When Al3AuCo [P3m1] is calculated with DFT (PBEsol), the density of states within about 0.4 eV of the Fermi level is 0.266 states/eV per atom.
We ran DFT (PBE) on Fe substituting for V in Ta2VB6 [R-3m] (1 in 4) and found that its density of states within about 0.4 eV of the Fermi level is 0.404 states/eV per atom and its largest spin moment on one atom is 2.471 μB.